compound; case; method; remark; result
an N vacancy near the interface of SiO2 on GaN(1-100); 0.6 Å into the GaN from interface 2, at a site bonded to 3 Ga + 1 Si; DFT-HSE06; "one site in one model; a metastable level; the defect moves or rebonds away from this site; includes a wider rearrangement of the stack; not converged with the cell's size; this method missed its lab check"; "ε(+3/+2) − E_VBM, GaN 1.61 eV; EC − Et (+3/+2, GaN) 1.60 eV; (+3/+2) charge transition level above the VBM of amorphous SiO₂ 2.88 eV; depth of the (+3/+2) defect level below the conduction band edge of amorphous SiO₂ 4.59 eV; ε(+2/+1) − E_VBM, GaN 1.02 eV; EC − Et (+2/+1, GaN) 2.19 eV"
near-interfacial oxygen vacancy in the Al₂O₃/GaN(0001) system; 3.8 Å inside the a-Al₂O₃ layer, measured from interface 2 with the N-face (000-1) of GaN, site bonded to 4 Al atoms; HISS; "one site in one model; the glass itself may hold the carrier; not converged with the cell's size; a lower structure may be missing; the same calculation in HSE06 missed its lab check"; ε(+2/0) − E_VBM, GaN 3.92 eV